[transition-state theory on r2SCAN+rVV10] amorphous Si3N4, reaction Si-N + HF → Si-F + H-N of one molecule with one Si-N bond, at one 1.66 Å bond picked for a low transition state, with the attacked Si bonded to 4 N, and the leaving N to 3 Si at angles of 113° and 121° to the bond (remark: not checked against measurements; a learned potential made the glass; the attacked bond doesn't fully break; no tunnelling or back reaction): log10 of the prefactor in s⁻¹ (including the zero-point term, 900 °C) = 12.7
[DD-RSH-CAM] ScAl7N8 [Cm], C_{N}, an ordered alloy, on the 4b site with 3 Al + 1 Sc neighbours at a mean 1.91 Å (remark: a further charge may be stable; the carriers may be the host's own; a charge may not be stable; this method missed its lab check): highest stable charge = 5 e
[DD-PBE0 on r2SCAN+rVV10 geometries] Al-substituted anatase TiO2 with 4 Al on the Ti sublattice and 2 vacancies on the O sublattice per 8 f.u., lowest arrangement found, stress-free, space group P1 (remark: not checked against measurements; the anatase cell is probably only metastable; the anatase cell is partly reconstructed): calculated band gap = 5.52 eV
[rev-vdW-DF2] SiI2 adsorbed on the (10-12) facet of TaSi2 with Si as the terminating layer (remark: some starts fell apart, so it may be short-lived): shortest bond from adsorbate I to surface Ta = 3.00 Å, shortest bond from adsorbate Si to surface Si = 2.41 Å, shortest bond from adsorbate Si to surface Ta = 2.52 Å, longest I-Si bond length within the adsorbate = 2.69 Å
[scalar-relativistic r2SCAN] isolated neutral H–Nb diatomic system, lowest electronic state found, spin-unrestricted: net number of unpaired spins (0.05 Å apart) = 6, net number of unpaired spins (0.07 Å apart) = 6, net number of unpaired spins (0.1 Å apart) = 6, net number of unpaired spins (0.125 Å apart) = 6, net number of unpaired spins (0.15 Å apart) = 6, net number of unpaired spins (0.2 Å apart) = 6
[r2SCAN+rVV10] Pca2₁ ZrO2 with 6.25% Sm on cation sites, compensated by vacancies on 1.56% of O sites, stress-free, one quasi-random Zr30Sm2O63 cell, uniform polarization reversal through the tetragonal structure (remark: 4f levels left out): volume per cation site (at the transition state) = 34.43 Å³, calculated band gap (at the transition state) = 3.92 eV
[one-shot HSE06 on r2SCAN+rVV10 orbitals and geometries] unsupported 5-cation-layer (111) slab cleaved from ferroelectric o-ZrO2 (Pca21), polar axis c, at -1.5% biaxial strain, bare (remark: this method missed its lab check; the k-mesh can miss a band edge): ionisation energy (from the bulk band edge, polarization's positive face) = 7.09 eV, ionisation energy (from the bulk band edge, polarization's negative face) = 9.06 eV
[PBEsol on r2SCAN geometries] interstitially incorporated Mo in H-containing amorphous SiOCN (11% H), charge 0, mean over cells' lowest sites (remark: not checked against measurements; the glass is a bond-switching model): solution energy (against bulk Mo) = 4.61 eV, solution energy (against a free Mo atom) = -2.51 eV
[r2SCAN-D4//PBE0-D3(BJ)] the gas-phase reaction Fe(hfac)3 → Fe(hfac)2 + hfac, hfac: hexafluoroacetylacetonato (remark: not checked against measurements; a ground state's spin is unsure): bond dissociation enthalpy at 298 K = 246.0 kJ/mol
[LAK on r2SCAN geometries] glassy InGaZnO4, Ga atom (bonded to 4 O; 2.83 Å from the defect) at interstitial H (charge -1; as H on metal; nearest metals Zn at 1.8 Å, In at 2.0 Å, Ga at 2.8 Å, Ga at 3.1 Å and In at 3.2 Å) (remark: such values missed their lab check; a learned potential made the glass; usually not the lowest form at this charge; the sign means little, as η is near 1): quadrupole coupling C_Q of ⁷¹Ga = -14.0 MHz
[r2SCAN+rVV10] methylated amorphous SiO2 (a model of SiOCH), with 2.8 Si-CH3 and 1.4 OH per nm², reaction O-H* + Si2H6 → O-SiH3* + SiH4, 1.45 nm² cell (remark: not checked against measurements; one patch of a glass that a learned potential made; the slab may have a lower form): reaction energy (from the separated reactants to the adsorbed products) = -1.22 eV, reaction energy (from the separated reactants to the separated products) = -1.11 eV, desorption energy of the gaseous product = 0.11 eV
[r2SCAN-D4//ωB97X-D3(BJ)] gas-phase ion-pair formation e⁻ + WO(OMe)2 → WO(OMe)⁻ + OCH3⁺ (rearranged) + e⁻ (remark: not checked against measurements; a ground state's spin is unsure): thermochemical threshold energy at 0 K = 11.05 eV
[r2SCAN+rVV10] bare Mo(110), reaction Mo(PhEt)2 → C16H19Mo* + H* (by C-H scission; Mo(PhEt)2 = bis(ethylbenzene)molybdenum) at a full inhibitor layer of butanal (bound by butanal → C4H7O* + ½ H2; 5.9 per nm²), 1.54 nm² cell (remark: an unconfirmed saddle): reacting C-H distance at the transition state = 1.83 Å, reacting H-Mo distance at the transition state = 2.14 Å, reacting C-Mo distance at the transition state = 2.49 Å
[harmonic transition-state theory on RPBE//rev-vdW-DF2] reaction Ru(CH3NC(CH3)NCH2)(Me-amd)(CO)2* → Ru(Me-amd)(CO)2* + CH3NC(CH3)NCH2* on Ru(10-15), Me-amd: N,N'-dimethylacetamidinate (remark: further bonds break past the saddle): log10 of the forward rate constant in s⁻¹ (200 °C) = 10.5, log10 of the forward rate constant in s⁻¹ (300 °C) = 10.8, log10 of the forward rate constant in s⁻¹ (400 °C) = 11.1, log10 of the backward rate constant in s⁻¹ (300 °C, per site at unit coverages) = -8.7
[r2SCAN-D4//ωB97X-D3(BJ)] gas-phase dissociative ionization e⁻ + Ge(OMe)4 → Ge(OMe)3 + OCH3⁺ (rearranged) + 2 e⁻ (remark: not checked against measurements): thermochemical threshold energy at 0 K = 10.96 eV
[GGA-PBEsol] cation-codoped polar orthorhombic HfO2 containing Si (3.12% of cation sites) and Sn (3.12% of cation sites), stress-free, one quasi-random Hf30SiSnO64 cell, single domain, axis 1 the long one and 3 along the polarization as counted from fluorite (remark: not checked against measurements): piezoelectric constant d33 = -2.4 pm/V, piezoelectric constant d31 = -6.2 pm/V, piezoelectric constant d32 = -1.6 pm/V, piezoelectric constant d15 = -6.4 pm/V, piezoelectric constant d24 = 8.8 pm/V, piezoelectric constant d33,f of a clamped film (along c) = -4.40 pm/V